Simulation summary

formula & symmetry & system & functional & result \\
\hline
tetragonal Cs$_{4}$TeHI (100) & I4mm & 14.1 Å thick & HSE06 & calculated band gap 1.63 eV \\
tetragonal Sc$_{4}$ZrRh$_{5}$ (101) & P4/mmm & 12.4 Å thick & r2SCAN & work function 3.48 eV \\